According to LAK on r²SCAN geometries, a Ga atom (bonded to 4 O; 3.88 Å from the defect) at an O vacancy holding two H (charge 0; as two H on metals; the missing O was bonded to 1 In, 1 Ga and 1 Zn; nearest metals Zn at 2.6 Å, In at 2.6 Å, Ga at 2.7 Å, Zn at 2.9 Å and Zn at 3.2 Å) in amorphous InGaZnO4 of low density (5.53 g/cm³) (remark: such values missed their lab check; a learned potential made the glass; the sign means little, as η is near 1) has a quadrupole coupling C_Q of ⁷¹Ga of -16.9 MHz.